Computed values

HSE run on UCo2Ni2In (P-4m2) (remark: doubtful: it includes the strain energy of another functional's geometry) finished: enthalpy of formation = 0.10 eV per atom
r²SCAN run on IrCu6 (R-3m) finished: enthalpy of formation = 0.04 eV per atom
r²SCAN run on TiV2NiSi2 (R-3m) finished: enthalpy of formation = -0.06 eV per atom
PET-OMat-S (machine-learned potential) run on Au2Ag2Sn (C2/c) finished: enthalpy of formation = -0.09 eV per atom
PET-OMat-S (machine-learned potential) run on W2RuCo3 (R-3m) finished: enthalpy of formation = 0.09 eV per atom
GGA-PBEsol run on CoNi3Fe2 (P3m1) finished: enthalpy of formation = 0.03 eV per atom
LDA run on Pt2Cu3Au3 (P2/m), P2/m order with 67% unlike pairs (remark: doubtful: it includes the strain energy of another functional's geometry) finished: enthalpy of formation = -0.04 eV per atom
optB88-vdW run on WTiS2Se2 (P3m1) (remark: doubtful: it includes the strain energy of another functional's geometry) finished: enthalpy of formation = -0.96 eV per atom
LDA run on SrReF6 (R-3) (remark: doubtful: it includes the strain energy of another functional's geometry) finished: enthalpy of formation = -2.87 eV per atom
PET-OMAD-S (machine-learned potential) run on Li2HgBr4 (Aem2) finished: enthalpy of formation = -1.16 eV per atom
r²SCAN run on Y3VCo8 (R3m) (remark: doubtful) finished: enthalpy of formation = -0.04 eV per atom
GGA-PBEsol run on BaSrP2O6 (Cm) finished: enthalpy of formation = -2.40 eV per atom
PET-OMat-S (machine-learned potential) run on Sc2CoNiZn2 (Pmna) finished: enthalpy of formation = -0.37 eV per atom
GGA-PBEsol run on Pb4Sn3Se2Te5 (R3m) finished: enthalpy of formation = -0.38 eV per atom
MACE-MPA-0 (machine-learned potential) run on W2Ru3Ni (Cm) finished: enthalpy of formation = 0.12 eV per atom
PET-OMAD-S (machine-learned potential) run on PbCd2Se3 (P3m1) finished: enthalpy of formation = -0.46 eV per atom